Computed values

1. ZrSi2N4 (P2_1/m, monoclinic): HSE06@PBE calculated band gap Eg 3.3 eV
2. Co2Ni2Al3 (R-3m): r²SCAN calculated band gap Eg 0.0 eV